1. Ni2InSn [P4mm], at 4 GPa: GGA-PBEsol density 9.390 g/cm³, mean distance to the nearest neighbour 2.502 Å, mean distance from the Sn site to its 6 nearest neighbours 2.613 Å
2. O3-CoNaO₂, uniaxial [11̄00] strain of +2%: TASK (remark: doubtful: the result may have an error that comes from the set-up or the analysis) electron effective mass 1.53 m_e
3. GeSi₃C₄ [P3m1], (0001) plane strained biaxially by -1%: LDA volume 10.4 Å³/atom
4. B2 CoAl [Pm-3m], +1.5% uniaxial strain along [111]: GGA-PBEsol volume 11.4 Å³/atom
5. fcc Co: PBE+SOC magnetic moment 1.63 μB/atom [experimental value: saturation moment per atom 1.74 μB (fcc, saturation magnetization)]
6. VLaLiAs₂ [Pmmm], +3.6% biaxial strain parallel to (100), zero out-of-plane strain: GGA-PBEsol mean distance to the nearest neighbour 2.717 Å, shortest distance from As to its first shell of neighbours 2.559 Å, longest distance from As to its first shell of neighbours 3.261 Å
7. Sn₃MgO₄ [P4mm]: rVV10 calculated band gap 1.26 eV
8. L12 Pt₃Mn: r2SCAN+rVV10 density of states within about 0.2 eV of the Fermi level 0.695 states/eV per atom, mean Fermi velocity 4.634 10⁵ m/s, spin polarisation near the Fermi level 22.21 %, largest spin moment on one atom 4.025 μB [experimental value: ordered moment 3.6 μB (Cu3Au type, for Mn, 77 K, atomically ordered)]
9. WMoP₂I₂ [P6̄m2], P = 3 GPa: PBE+D3(BJ) density of states within about 0.2 eV of the Fermi level 0.602 states/eV per atom
10. RhRu₃ [P6̄m2]: PET-MAD-S 1.6 (machine-learned potential) shear modulus (Hill average) 139.0 GPa, Young's modulus (Hill average) 355.2 GPa, elastic constant C11 460.9 GPa, elastic constant C12 175.9 GPa, elastic constant C13 149.6 GPa, elastic constant C33 531.5 GPa
11. Nb₂Hf₂ZrN₅ [R3m]: LDA (remark: doubtful: it includes the strain energy of another functional's geometry) formation energy -2.07 eV/atom
12. Ba2Co2CrF12 [P-1]: PBE+U volume 14.1 Å³/atom
13. GaIn₂ScO₆ [R3]: GGA-PBE lattice constant a 5.381 Å, lattice constant c 14.40 Å, density 6.072 g/cm³, mean distance to the nearest neighbour 2.050 Å, shortest distance from Ga to its first shell of neighbours 1.986 Å, longest distance from Ga to its first shell of neighbours 2.123 Å
14. MoW₃S₇Se [P3m1], -1.5% strain along [11̄00], no Poisson relaxation: r²SCAN hole mass (harmonic mean over directions) 0.833 m_e
15. AlScO₃ [R3m]: GGA-PBEsol hole mass (harmonic mean over directions) 0.866 m_e
16. NiPd [R-3m]: GGA-PBEsol density 10.80 g/cm³, mean distance to the nearest neighbour 2.498 Å, lattice constant a 2.643 Å, lattice constant c 25.16 Å, mean distance from the Pd site to its 12 nearest neighbours 2.668 Å
17. RuZrSrBaO₆ [Pmmm]: GGA-PBEsol formation energy -2.63 eV/atom
18. VHfO₄ [Pmc2₁], uniaxial [001] strain of +0.5%: LDA magnetic moment 0.14 μB/atom
19. MoTaSe₂Te₂ [P3m1]: r2SCAN+D3(BJ) density of states within about 0.2 eV of the Fermi level 0.469 states/eV per atom
20. NbCr4C5 [R-3m]: MS2 density of states within about 0.2 eV of the Fermi level 0.392 states/eV per atom, spin polarisation near the Fermi level 33.98 %, largest spin moment on one atom 2.003 μB
21. Mn₃CdTe₄ [P3̄m1], +3% strain along [112̄0], no Poisson relaxation: GGA-PBE (remark: not the ground state) density of states within about 0.2 eV of the Fermi level 0.554 states/eV per atom, spin polarisation near the Fermi level 24.28 %, largest spin moment on one atom 4.024 μB, energy relative to the unstrained cell 4.407 meV/atom, uniaxial stress, positive in tension 2.017 GPa
22. CoCl₂, freestanding sheet, ΔL/L0 = +2% along the in-plane direction orthogonal to a shortest lattice vector, other dimensions clamped: r²SCAN magnetic moment 1.00 μB/atom
23. NiBa₃P₂O [P4/mmm]: GGA-PBE magnetic moment 0.11 μB/atom
24. V2SeS [Pmmn], -0.8% biaxial strain in the (010) plane: GGA-PBEsol lattice constant a 3.183 Å, lattice constant b 6.167 Å, lattice constant c 5.678 Å, density 6.344 g/cm³, mean distance to the nearest neighbour 2.346 Å, shortest distance from S to its first shell of neighbours 2.285 Å